Calculated properties

formula; space group; functional; result
Cs2ZrF6 (cesium zirconium fluoride); P-3m1; r2SCAN meta-GGA; "electrons per atom (filled shells, Cs 5p) 5.9; band centre from the valence band top (filled shells, Cs 5p) -3.81 eV; electrons per atom (filled shells, Zr 4d) 1.5; band centre from the valence band top (filled shells, Zr 4d) -1.79 eV; electrons per atom (filled shells, F 2p) 5.6; band centre from the valence band top (filled shells, F 2p) -0.78 eV"
NaTl2SnBr5; Cmc21; r2SCAN+rVV10; "electrons per atom (filled shells, Tl 6s) 2.0; band centre from the valence band top (filled shells, Tl 6s) -4.15 eV; electrons per atom (filled shells, Tl 6p) 0.8; electrons per atom (filled shells, Sn 5s) 2.0; band centre from the valence band top (filled shells, Sn 5s) -5.31 eV; electrons per atom (filled shells, Sn 5p) 1.5"